First-principles data

RPBE//r2SCAN+rVV10 predicts that a neutral P atom on As's site in clean (001) surface of GaAs in the c(4×4)α reconstruction (1.28 nm² cell) (remark: r2SCAN+rVV10 missed its lab check) has a segregation energy from the eighth atomic layer to the top atomic layer (negative if favourable) of 0.35 eV, a segregation energy from the eighth atomic layer to the second atomic layer (a fourfold site) (negative if favourable) of 0.05 eV, a segregation energy from the eighth atomic layer to the second atomic layer (a fourfold site next to two anions) (negative if favourable) of 0.13 eV, a segregation energy from the eighth atomic layer to the second atomic layer (a threefold site) (negative if favourable) of 0.22 eV, a segregation energy from the eighth atomic layer to the second atomic layer (a threefold site next to one anion) (negative if favourable) of 0.24 eV and a segregation energy from the eighth atomic layer to the fourth atomic layer (negative if favourable) of -0.05 eV.

HSE06-D3(BJ)//r2SCAN+rVV10 gives a neutral Ge atom on C's site in H-covered diamond(111) (0.88 nm² cell) (remark: r2SCAN+rVV10 missed its lab check) a segregation energy from the eighth atomic layer to the top atomic layer (negative if favourable) of -2.57 eV, a segregation energy from the eighth atomic layer to the second atomic layer (negative if favourable) of -1.81 eV, a segregation energy from the eighth atomic layer to the third atomic layer (negative if favourable) of -0.71 eV and a segregation energy from the eighth atomic layer to the fourth atomic layer (negative if favourable) of -0.12 eV.